rock-salt HfN (Fm-3m), (110) surface, 14.5 Å film by MACE-MPA-0 (machine-learned potential) → E_surf 2.38 J/m2
ZnMg4O5 (110) surface (C2/m, no. 12), t_film = 11.3 Å by rigid-ion Morse (force field) → E_surf 2.31 J/m2
PtHfS2Se2 (110) surface (Imm2, no. 44), t_film = 5.3 Å by BLYP (remark: doubtful: it includes the strain energy of another functional's geometry) → E_surf 0.28 J/m2
ZnMgO2 (11-20) surface (P3m1, no. 156), t_film = 4.9 Å by GGA-PBEsol → E_surf 1.27 J/m2
TaB (Fm-3m), (001) surface, 4.6 Å film by GGA-PBE → E_surf 2.35 J/m2
rhombohedral germanium selenide (11-20) surface, t_film = 15.7 Å by GGA-PBE (remark: doubtful: it includes the strain energy of another functional's geometry) → E_surf 0.31 J/m2
lithium hexafluorohafnate (10-10) surface (P-31m, no. 162), t_film = 12.9 Å by GGA-PBEsol → E_surf 0.28 J/m2
NiRuSi4 (101) surface (P4/mmm, no. 123), t_film = 9.5 Å by r²SCAN+rVV10 → E_surf 1.53 J/m2
KSbO2 (001) surface (C2/c, no. 15), t_film = 11.5 Å by LAK (remark: doubtful: it includes the strain energy of another functional's geometry) → E_surf 0.37 J/m2
ε-tantalum nitride (10-10) surface (P-62m, no. 189), t_film = 6.0 Å by GGA-PBEsol → E_surf 3.69 J/m2
AlGaPSb (11-20) surface (P3m1, no. 156), t_film = 4.1 Å by PBE+D3(BJ) (remark: doubtful: it includes the strain energy of another functional's geometry) → E_surf 0.60 J/m2
InGaN2 (Pmc21), (010) surface, 5.9 Å film by MACE-MPA-0 (machine-learned potential) → E_surf 1.24 J/m2
AlB2N3 (100) surface (I-4m2, no. 119), t_film = 8.1 Å by GGA-PBE (remark: doubtful: it includes the strain energy of another functional's geometry) → E_surf 1.93 J/m2
Al2In3AsSb4 (11-20) surface (R3m, no. 160), t_film = 4.4 Å by GGA-PBEsol → E_surf 0.40 J/m2
rutile TiO2 (P42/mnm), (001) surface, 7.3 Å film by DFT-LDA → E_surf 2.06 J/m2 [measured: TiO2 (rutile, P42/mnm): mean surface energy 2.2 J/m² (anhydrous surface)]
ZrHfN (100) surface (Pmn21, no. 31), t_film = 4.9 Å by GGA-PBEsol → E_surf 2.47 J/m2
Ge2BiSbTe5 (010) surface (Cm, no. 8), t_film = 12.3 Å by r²SCAN (remark: doubtful: it includes the strain energy of another functional's geometry) → E_surf 0.13 J/m2
bcc iron (110) surface, t_film = 13.8 Å by GGA-PBE (remark: doubtful: it includes the strain energy of another functional's geometry) → E_surf 2.46 J/m2 [measured: Fe (Im-3m): mean surface energy 2.1 J/m² (generally measured just below the melting point)]
tetragonal yttrium oxyfluoride (100) surface, t_film = 7.6 Å by GGA-PBEsol → E_surf 1.01 J/m2
zinc-blende InSb (F-43m), (110) surface, 18.8 Å film by GGA-PBE → E_surf 0.35 J/m2
rock-salt lead selenide (001) surface, t_film = 9.2 Å by PET-OMat-S (machine-learned potential) → E_surf 0.21 J/m2
Bi2Ca (001) surface (Cmcm, no. 63), t_film = 6.8 Å by r²SCAN+D3(BJ) (remark: doubtful: it includes the strain energy of another functional's geometry) → E_surf 0.80 J/m2
molybdenum (110) surface, t_film = 19.9 Å by MACE-MPA-0 (machine-learned potential) → E_surf 2.76 J/m2 [measured: Mo (Im-3m): mean surface energy 1.96 J/m² (solid at melting point)]
α-cadmium sulphate (100) surface (Pmn21, no. 31), t_film = 9.9 Å by PBE+D3(BJ) (remark: doubtful: it includes the strain energy of another functional's geometry) → E_surf 0.64 J/m2